With DFT (r2SCAN), we obtain for InAl5P6 in C222 (-2.25% biaxial strain in the (001) plane, other dimensions held) a theoretical E_gap of 1.79 eV.